Within r2SCAN + SOC, Ga₂TeSe₂ (Cc, #9) is found to have a S_undoped(900 K) with DOS scattering of -631 μV/K.
Positive charge carriers (holes) in YSiF₇ (P2₁, #4) was studied in HSE06 + SOC (remark: The holes are so heavy that they may hop rather than move in bands, which the calculation assumes), where its maximum PF/τ at 300 K equals 3.7 ×10¹⁰ W/(m K² s), its maximum PF/τ at 600 K equals 4.3 ×10¹⁰ W/(m K² s) and its maximum PF/τ at 900 K equals 5.8 ×10¹⁰ W/(m K² s).
the calcium silicide Ca₅Si₃ (I4/mcm, #140) was studied in r2SCAN, where its average linear coefficient of thermal expansion (CTE) at 1000 K equals 14.5 ×10⁻⁶ K⁻¹.
Conduction electrons in Ga₂YBO₆ (C2/c, #15) was studied in r2SCAN + SOC, where its thermopower S with 1e+18 carriers/cm³ at 900 K equals -541 μV/K, its thermopower S with 1e+19 carriers/cm³ at 900 K equals -344 μV/K and its thermopower S with 1e+20 carriers/cm³ at 900 K equals -162 μV/K.